crystal	case	functional	remark	infrared intensity per cell for polarization perpendicular to the surface [km/mol]
amorphous SiO$_{2}$ with 4.1 OH/nm²	band of the rock of CH2 bonded to C and Si (mixed with the rock of CH2 bonded to two C; one mode per cell) at the reacting site after the step O-H* + O-Si(nPr)Cl2* → (O)2Si(nPr)Cl* + HCl (earlier: Si(nPr)Cl3 binds at O-H and loses Cl as HCl), simulation cell of 1.5 nm²	r2SCAN+rVV10	not checked against measurements; one small patch, and a learned potential made the glass; the product may have lower forms; less sure, as it couples to atoms that were held	5.7